First-principles data

formula & symmetry & functional & result \\
\hline
LiTl2AgSe2 & Ibam & r2SCAN+rVV10 & mean energy of the filled selenium 4p states measured from the valence band edge -2.08 eV \\
gold gallium sulfide AuGaS$_{2}$ & Cc & r²SCAN & mean energy of the filled sulfur 3p states measured from the valence band edge -3.64 eV \\
sodium cobalt neptunium sulfide NaCoNp$_{2}$S$_{4}$ & Cmcm & r²SCAN & mean energy of the filled sulfur 3p states measured from the valence band edge -4.05 eV \\
CsCeSe2 & P63/mmc & r2SCAN+rVV10 & mean energy of the filled selenium 4p states measured from the valence band edge -2.57 eV \\
RbSrSbCl$_{6}$ & P312 & r2SCAN+rVV10 & mean energy of the filled chlorine 3p states measured from the valence band edge -2.07 eV \\
Na2CeAg2S4 & C2/m & r²SCAN & mean energy of the filled sulfur 3p states measured from the valence band edge -2.21 eV \\
In$_{4}$Se$_{3}$S & Pmn2$_{1}$ & r2SCAN+rVV10 & mean energy of the filled sulfur 3p states measured from the valence band edge -2.56 eV \\
thallium yttrium plutonium telluride Tl$_{3}$Y$_{2}$PuTe$_{6}$ & C2/m & r2SCAN+rVV10 & mean energy of the filled plutonium 5f states measured from the valence band edge -0.99 eV; 5s orbital population per Te atom (occupied states) 1.7; mean energy of the filled tellurium 5s states measured from the valence band edge -10.89 eV; 5p orbital population per Te atom (occupied states) 4.5; mean energy of the filled tellurium 5p states measured from the valence band edge -2.38 eV \\
potassium beryllium gallium chloride KBeGaCl$_{4}$ & P2$_{1}$/m & r2SCAN+rVV10 & mean energy of the filled chlorine 3p states measured from the valence band edge -2.04 eV \\
AgGaTeSe & Cc & r2SCAN+rVV10 & mean energy of the filled tellurium 5s states measured from the valence band edge -11.29 eV; 5p orbital population per Te atom (occupied states) 4.4; mean energy of the filled tellurium 5p states measured from the valence band edge -2.65 eV; 4p orbital population per Se atom (occupied states) 4.6; mean energy of the filled selenium 4p states measured from the valence band edge -3.25 eV \\
cesium sodium thallium bromide CsNaTl$_{2}$Br$_{8}$ & I$\bar{4}$ & r2SCAN+rVV10 & mean energy of the filled bromine 4p states measured from the valence band edge -1.09 eV \\
CuSnSbSe$_{3}$ & P2$_{1}$/m & r2SCAN+rVV10 & mean energy of the filled antimony 5s states measured from the valence band edge -8.81 eV; 5p orbital population per Sb atom (occupied states) 2.5; 4p orbital population per Se atom (occupied states) 4.6; mean energy of the filled selenium 4p states measured from the valence band edge -3.33 eV \\
C19H16BrP & P21 & r2SCAN+rVV10 & mean energy of the filled bromine 4p states measured from the valence band edge -3.03 eV \\
rubidium magnesium neptunium telluride RbMgNpTe$_{3}$ & Cmcm & r2SCAN+rVV10 & mean energy of the filled tellurium 5s states measured from the valence band edge -10.86 eV; 5p orbital population per Te atom (occupied states) 4.8; mean energy of the filled tellurium 5p states measured from the valence band edge -2.45 eV \\
lithium cerium copper sulfide LiCeCuS$_{3}$ & P2$_{1}$/m & r²SCAN & mean energy of the filled sulfur 3p states measured from the valence band edge -2.74 eV \\
cesium cerium chloride CsCeCl$_{5}$ & C2/c & r2SCAN+rVV10 & mean energy of the filled chlorine 3p states measured from the valence band edge -1.20 eV \\